Within RPBE//rev-vdW-DF2, BF2/Ir(100) (remark: the same calculation in rev-vdW-DF2 missed its lab check) is found to have an E_f [HF(g)/BH3(g)/H2(g) reference] of -3.24 eV.